First-principles data

With r²SCAN, we obtain for Os1 Rb3 S4 (I4/mmm, no. 139) an E_f of -0.69 eV per atom. With mBEEF, we obtain for V2Ni (I4/mcm) (remark: doubtful: it includes the strain energy of another functional's geometry) an E_f of -0.10 eV per atom.